We ran rVV10 on Ti2V3S4Se6 (space group P3m1) (on the lattice of Ti2Sn3S4Se6) and found that its mean nearest-neighbour distance is 2.551 Å and its mean V-site bond distance (CN = 6) is 2.561 Å. When the Ag-Al compound Ag₄Al₃ (space group Immm) ((001) plane strained biaxially by +2%, remaining dimensions unchanged) is calculated with DFT-r2SCAN, the mean nearest-neighbour distance is 2.759 Å, the smallest first-neighbour distance of silver is 2.725 Å and the maximum first-shell bond length around silver is 3.035 Å. When MgAl₂HfO₆ (magnesium aluminum hafnium oxide) (space group R3) (lattice parameters set to MgGa₂HfO₆ values) is calculated with DFT-HSE06, the mean nearest-neighbour distance is 1.940 Å and the mean Al-site bond distance (CN = 6) is 1.989 Å. We ran DFT-r2SCAN on Cr₈Al₃B (chromium aluminum boride) (space group P422) (lattice parameters set to W₈Al₃B values) and found that its mean nearest-neighbour distance is 2.309 Å and its mean Cr-site bond distance (CN = 6) is 2.453 Å. We ran DFT-r2SCAN on Tl₂HSeBr (space group P2₁/m) ((001) plane strained biaxially by +2.4%, remaining dimensions unchanged) and found that its mean nearest-neighbour distance is 2.477 Å, its smallest first-neighbour distance of bromine is 3.142 Å and its maximum first-shell bond length around bromine is 3.191 Å. We ran DFT-r2SCAN on MoTi₅N₆ (molybdenum titanium nitride) (space group P4/mmm) (lattice parameters set to ZrTi₅N₆ values) and found that its mean nearest-neighbour distance is 2.136 Å and its mean Mo-site bond distance (CN = 6) is 2.171 Å. We ran DFT-HSE06 on MgCd₂Zn₂S₅ (magnesium cadmium zinc sulfide) (space group Imm2) ((001) plane strained biaxially by +1%, remaining dimensions unchanged) and found that its mean nearest-neighbour distance is 2.451 Å, its smallest first-neighbour distance of cadmium is 2.543 Å and its maximum first-shell bond length around cadmium is 2.548 Å. We ran DFT-r2SCAN on zinc blende BeTe (+2.25% shear deformation between [110] and [001]) and found that its mean nearest-neighbour distance is 2.436 Å, its smallest first-neighbour distance of beryllium is 2.436 Å and its maximum first-shell bond length around beryllium is 2.464 Å. We ran DFT-HSE06 on InAl₂B₂N₅ (space group Imm2) (+3% uniaxial deformation along [001], cell otherwise fixed) and found that its mean nearest-neighbour distance is 1.729 Å, its smallest first-neighbour distance of nitrogen is 1.576 Å and its maximum first-shell bond length around nitrogen is 2.125 Å. When the Rh-Pd compound RhPd (space group P4/mmm) (lattice parameters set to RhNi values) is calculated with DFT-r2SCAN, the mean nearest-neighbour distance is 2.558 Å and the mean Pd-site bond distance (CN = 12) is 2.583 Å. When BaRhSnGe₂ (barium rhodium tin germanide) (space group I4mm) (lattice parameters set to BaNiSnGe₂ values) is calculated with DFT-r2SCAN, the mean nearest-neighbour distance is 2.698 Å and the mean Rh-site bond distance (CN = 5) is 2.512 Å. We ran DFT-r2SCAN on Mn2AlB2 MAB phase (space group Cmmm) (+2% uniaxial strain along [100], other dimensions held) and found that its mean nearest-neighbour distance is 2.011 Å, its smallest first-neighbour distance of manganese is 2.133 Å and its maximum first-shell bond length around manganese is 2.152 Å. When Ti₄S₅Se₃ (space group Pm) (lattice parameters set to Zr₄S₅Se₃ values) is calculated with rVV10, the mean nearest-neighbour distance is 2.436 Å and the mean Ti-site bond distance (CN = 6) is 2.568 Å. When La₂AsTe (space group R-3m) ((11-20) plane strained biaxially by +1%, remaining dimensions unchanged) is calculated with DFT-r2SCAN, the mean nearest-neighbour distance is 3.132 Å, the smallest first-neighbour distance of arsenic is 3.070 Å and the maximum first-shell bond length around arsenic is 3.086 Å. When CdIn₂GeO₆ (space group R-3) (lattice parameters set to CdIn₂SnO₆ values) is calculated with DFT-r2SCAN, the mean nearest-neighbour distance is 2.050 Å and the mean Ge-site bond distance (CN = 6) is 1.973 Å. We ran DFT-r2SCAN on the Cd-Rh-Ni-Hg compound CdRhNiHg (space group F-43m) (lattice parameters set to CdRhNiIn values) and found that its mean nearest-neighbour distance is 2.731 Å and its mean Hg-site bond distance (CN = 8) is 2.731 Å. We ran DFT-r2SCAN on GeSi₃ (space group P3m1) ((0001) plane strained biaxially by +2.4%, remaining dimensions unchanged) and found that its mean nearest-neighbour distance is 2.400 Å, its smallest first-neighbour distance of germanium is 2.426 Å and its maximum first-shell bond length around germanium is 2.434 Å. When Ga₃BiSe₄Te₂ (space group Cm) (lattice parameters set to BiSb₃Se₄Te₂ values) is calculated with r2SCAN+rVV10, the mean nearest-neighbour distance is 2.557 Å and the mean Ga-site bond distance (CN = 6) is 2.900 Å. We ran DFT-r2SCAN on Ba₂GeO₄ (space group Ama2) (remark: doubtful: two programs disagree under PBEsol) and found that its mean nearest-neighbour distance is 1.992 Å. We ran DFT-r2SCAN on the Pt-Li-Cu compound PtLi₂Cu₄ (space group I4/mmm) (lattice parameters set to PtAu₂Cu₄ values) and found that its mean nearest-neighbour distance is 2.628 Å and its mean Li-site bond distance (CN = 10) is 2.648 Å. We ran DFT-PBEsol on Ga₂AsSb (space group P3m1) (remark: doubtful) and found that its mean nearest-neighbour distance is 2.506 Å. We ran DFT-r2SCAN on Al₂AsSb (space group P-4m2) (-1.5% uniaxial deformation along [110], cell otherwise fixed) and found that its mean nearest-neighbour distance is 2.524 Å, its smallest first-neighbour distance of arsenic is 2.490 Å and its maximum first-shell bond length around arsenic is 2.490 Å. We ran DFT-r2SCAN on Sr₂ZnNAs (space group P2₁/m) (lattice parameters set to Ba₂ZnNAs values) and found that its mean nearest-neighbour distance is 2.338 Å and its average first-shell bond length around the Sr site is 2.744 Å. We ran DFT-r2SCAN on the Ni-Sn compound Ni₃Sn₄ (space group C2/m) (+1.2% shear deformation between [010] and [100]) and found that its mean nearest-neighbour distance is 2.582 Å, its smallest first-neighbour distance of tin is 2.533 Å and its maximum first-shell bond length around tin is 2.945 Å. We ran DFT-r2SCAN on CdMgSTe (space group Pmm2) ((100) plane strained biaxially by -2.25%, remaining dimensions unchanged) and found that its mean nearest-neighbour distance is 2.545 Å, its smallest first-neighbour distance of sulfur is 2.447 Å and its maximum first-shell bond length around sulfur is 2.564 Å. When AgBrCl (space group P21/m) (+2% uniaxial strain along [010], other dimensions held) is calculated with r2SCAN+D3(BJ), the mean nearest-neighbour distance is 2.526 Å, the smallest first-neighbour distance of chlorine is 2.491 Å and the maximum first-shell bond length around chlorine is 2.491 Å. When the W-Ta-Mo compound W₂TaMo₃ (space group Cmm2) (lattice parameters set to Ti₂TaMo₃ values) is calculated with DFT-r2SCAN, the mean nearest-neighbour distance is 2.714 Å and the average first-shell bond length around the W site is 2.880 Å. When Sr₂MgTeO₆ (space group C2/m) (lattice parameters set to Sr₂PdTeO₆ values) is calculated with DFT-r2SCAN, the mean nearest-neighbour distance is 2.054 Å and the mean Mg-site bond distance (CN = 4) is 1.982 Å. We ran r2SCAN+D3(BJ) on Al4SeS3 (space group Cm) (on the lattice of Ga4SeS3) and found that its mean nearest-neighbour distance is 2.330 Å and its mean Al-site bond distance (CN = 4) is 2.400 Å. We ran DFT-r2SCAN on chalcopyrite ZnGeAs2 (space group I-42d) (+3.6% biaxial strain in the (001) plane, other dimensions held) and found that its mean nearest-neighbour distance is 2.499 Å, its smallest first-neighbour distance of germanium is 2.492 Å and its maximum first-shell bond length around germanium is 2.492 Å. When InAl₃As₄ (indium aluminum arsenide) (space group P-43m) (+1.6% uniaxial deformation along [001], cell otherwise fixed) is calculated with DFT-r2SCAN, the mean nearest-neighbour distance is 2.500 Å, the smallest first-neighbour distance of aluminum is 2.482 Å and the maximum first-shell bond length around aluminum is 2.483 Å. When K₂RbScI₆ (potassium rubidium scandium iodide) (space group R3) (lattice parameters set to K₂RbYI₆ values) is calculated with DFT-PBEsol, the mean nearest-neighbour distance is 3.087 Å and the mean Sc-site bond distance (CN = 6) is 2.889 Å.